First-principles data

## tetragonal Mn₄CoAl₅ (P4/mmm), -0.5% biaxial strain parallel to (001)
DFT-r2SCAN results
reflectance at 589 nm: 49.67 %
refractive index at 589 nm: 2.617
extinction coefficient at 589 nm: 2.778
refractive index at 193 nm: 2.019
extinction coefficient at 193 nm: 2.337

## monoclinic ordered BeGeP₁.₅Sb₀.₅ (C2)
TASK results
electron effective mass: 0.39 electron masses

## BaSr3Au4Pb4 (C2/m)
TPSS results
density of states within about 0.4 eV of the Fermi level: 0.550 states/eV per atom

## rhombohedral Rh₂Pd₃ (R3̄m), uniaxial [11̄00] strain of +1.6%, laterally clamped
mBEEF results
density of states within about 0.2 eV of the Fermi level: 1.569 states/eV per atom

## rhombohedral As₂Sb₂Te₃ (R3̄m)
rVV10 results
shear modulus (Hill average): 22.83 GPa
Young's modulus (Hill average): 57.75 GPa
elastic constant C11: 79.47 GPa
elastic constant C12: 27.29 GPa
elastic constant C13: 27.85 GPa
elastic constant C33: 51.16 GPa

## trigonal ordered Mg₀.₅Cd₀.₂₅Zn₀.₂₅O (P3m1), -1.2% biaxial strain parallel to (0001)
optPBE-vdW results
volume: 13.2 Å³ per atom

## monoclinic C₁₀H₈N₂ (P2₁/c), under 3 GPa
BEEF-vdW results
remark: doubtful
hole mass (harmonic mean over directions): 3.473 m_e

## tetragonal Al₄CN₂Se (I4̄2m)
DFT-PBEsol results
formation energy: -0.77 eV per atom